1. tetragonal Zn4OTe2S (No. 111): LDA (remark: doubtful: it includes the strain energy of another functional's geometry) mixing energy relative to Zn4OS3 and Zn4OTe3 in the P-43m structure 43.96 meV/atom